Calculated properties

compound & symmetry & theory & reflectivity for light of wavelength 450 nm [%] & reflectivity for light of wavelength 550 nm [%] & reflectivity for light of wavelength 633 nm [%] & reflectivity for light of wavelength 650 nm [%] \\
\hline
Zr₃Ru₃SiP₂ & P6̄2m & r2SCAN & 50 & 54 & 54 & 53 \\
Zr₅TaC₆ & C2/m & r2SCAN & 40 & 40 & 42 & 42 \\
Mg₂Pd₄Cu₂B & I4/mmm & r2SCAN & 48 & 61 & 62 & 61 \\
VFe₆Si & P4/mmm & r2SCAN & 57 & 58 & 58 & 59 \\
Y₂AuIn & P4/mmm & r2SCAN & 49 & 52 & 53 & 54 \\
ScMg₄Cu₅ & P4/mmm & r2SCAN & 67 & 70 & 72 & 73 \\
ZrPd₉Te₂ & P4/mmm & r2SCAN & 53 & 57 & 52 & 52 \\
Sr₃ZnIn₂ & Cmmm & r2SCAN & 59 & 61 & 61 & 62 \\